Simulation summary

Ti3Co2Ga3 (P31m), neutral Ga-on-Ti antisite, 24-atom cell, from the pure elements / HSE06 (remark: doubtful: it includes the strain energy of another functional's geometry) / defect formation energy 1.48 eV
CrFCl2 (Immm), sulfur incorporated on the chlorine sublattice (SCl), 1 out of 16 / LDA / net spin moment of the cell 1 μB / largest spin moment on one atom 2.979 μB